Computed values

DFT-r2SCAN run on In2CH2 in I-4m2, on the lattice of Y2CH2 finished: lowest optical phonon frequency at Γ (imaginary shown as negative) = -700.0 cm⁻¹
PET-OMAD-S+D3(BJ) (machine-learned potential) run on MgScSe₂I in I4̄m2, No. 119, at a pressure of 6 GPa finished: lowest optical phonon frequency at Γ (imaginary shown as negative) = -49.06 cm⁻¹
SevenNet-0+D3(BJ) (machine-learned potential) run on Na₃AlSiSe in Ima2, No. 46 finished: lowest optical phonon frequency at Γ (imaginary shown as negative) = 66.15 cm⁻¹
DFT-PBEsol run on ScAlN₂ in C2/m, No. 12, -0.8% (010) biaxial strain finished: lowest optical phonon frequency at Γ (imaginary shown as negative) = 234.8 cm⁻¹, orientationally averaged electronic relative permittivity εr,∞ = 8.077
MACE-MPA-0 (machine-learned potential) run on Pb₂HfSnO₆ in Pmm2, No. 25 finished: lowest optical phonon frequency at Γ (imaginary shown as negative) = -62.04 cm⁻¹
DFT (LDA) run on W₂SeTe₃ in P6̄m2, No. 187 finished: lowest optical phonon frequency at Γ (imaginary shown as negative) = 16.54 cm⁻¹
DFT-PBEsol run on AgCuCl₂ in R3̄m, No. 166 finished: lowest optical phonon frequency at Γ (imaginary shown as negative) = -40.73 cm⁻¹
DFT-PBEsol run on ZrMoN₂ in P6̄m2, No. 187, +0.5% (0001) biaxial strain finished: lowest optical phonon frequency at Γ (imaginary shown as negative) = 146.4 cm⁻¹